r²SCAN gives tetragonal LaYAgZn intermetallic [P4mm, No. 99] an unscreened Drude plasma energy of 3.55 eV, an unscreened plasma energy (minimum over polarisation directions) of 3.29 eV, a ħω of the lowest plasmon of 11.56 eV, a −ε1/ε2 at 633 nm of 0.30, a solar absorptance of an opaque sample of 40 % and a light transmittance τv of a 10 nm layer of 33 %. r²SCAN gives tetragonal LiAgF5 (lithium silver fluoride) [I-4, No. 82] (remark: metallic, and in good metals electrons carry most of the heat) a B/G ratio of 2.13, a longitudinal speed of sound of 3.71 km/s, a transverse sound velocity of 1.99 km/s, an average elastic wave velocity vm of 2.23 km/s, a Debye characteristic temperature of 284 K and a minimum lattice contribution to the thermal conductivity of 0.79 W/mK. r²SCAN gives monoclinic PrTaO4 (praseodymium tantalum oxide) [P21/c, No. 14] a me* of 1.30 mₑ. r²SCAN gives rhombohedral Mg6In12Ga intermetallic [R-3, No. 148] an absolute value of eQV_zz/h at the gallium nucleus of 24.8 MHz and a highest pure quadrupole resonance frequency of gallium of 12.4 MHz.